Calculated properties

Crystal; Space group; System; Functional; Remark; Computed E_gap [eV]; experiment
tetragonal Hf3Ru4Si; P4/mmm; -; r2SCAN meta-GGA; -; 0.00; -
tetragonal Hf3Os2Sn2; I4/mmm; -; r2SCAN meta-GGA; -; 0.00; -
Sc7As3S6; P-31m; -; HSE06 hybrid DFT; -; 0.39; -
BaSrAsF; P21/c; -; HSE06+D3; -; 2.37; -
trigonal CsGa3Te3Th3; P-31m; -; HSE06 hybrid DFT; -; 0.00; -
rhombohedral Au4BaK2; R-3m; -; r²SCAN+rVV10; -; 0.00; -
tetragonal Bi2OSr4; I4/mmm; -; G0W0 with spin-orbit coupling; -; 1.42; -
monoclinic Be2MgO8P2; P2_1/c; -; HSE06 hybrid DFT; -; 7.61; -
hexagonal O3PdSr; P6_3cm; -; HSE06 hybrid DFT; -; 3.19; -
Sn3Nb5O15; Cm; -; r2SCAN meta-GGA; -; 0.00; -
monoclinic Hf3N6Sc2; C2/m; -; HSE06 hybrid DFT; -; 1.40; -
triclinic BaO4Pt2; P-1; spin-paired calculation; r2SCAN meta-GGA; -; 0.74; -
rhombohedral Cd3O5Si; R3m; -; G0W0 with spin-orbit coupling; -; 1.86; -
triclinic Ga15MnO48Y16; P1; -; r²SCANh; -; 2.92; -
orthorhombic BLa2N3; Cmcm; -; HSE06 hybrid DFT; -; 0.84; -
triclinic BeBr6Pt; P1; -; HSE06 hybrid DFT; -; 2.19; -
Ca3MgHfSi3O12; Ia-3; -; HSE06 hybrid DFT; -; 5.95; -
rhombohedral AlLaO6SrZr; R3; -; HSE06 hybrid DFT; -; 5.78; -
monoclinic Ag24O32RuSb7; C2; -; HSE06 hybrid DFT; -; 1.14; -
triclinic AgGaS5Zn3; P1; -; HSE06 hybrid DFT; -; 2.86; -
monoclinic Bi7Cu8P16Se48Te; C2; -; r²SCAN+D4; -; 0.33; -
orthorhombic Ca23HgO32Sn4; Cmmm; -; DD-r²SCANH with spin-orbit coupling; -; 5.21; -
monoclinic Au3CuPd; C2/m; -; r2SCAN meta-GGA; -; 0.00; -
hexagonal ordered GaSe0.75S0.25; P6_3mc; -; r²SCAN+rVV10; -; 1.54; -
tetragonal B2Cu2O6Sr; I-42m; -; HSE06 hybrid DFT; -; 3.84; -
NaTeO3; R3; -; r²SCAN+rVV10; -; 1.02; -
tetragonal AgPb2Tl2; P4bm; spin-paired calculation; r2SCAN meta-GGA; -; 0.00; -
cubic CuF3; Fd-3m; -; r2SCAN meta-GGA; -; 1.13; -
BaCu2TiS4; P21/c; -; r²SCAN+rVV10; -; 1.63; -
orthorhombic GeIn3O6; Cmc2_1; -; r2SCAN meta-GGA; -; 0.00; -
trigonal Cl3Cu3I3Tm; P-31m; -; HSE06 hybrid DFT; 4f levels left out; 2.99; -
monoclinic CdS; C2/m; -; HSE06 hybrid DFT; -; 2.16; CdS (phase not stated): band gap 2.4 eV (bulk macrocrystals)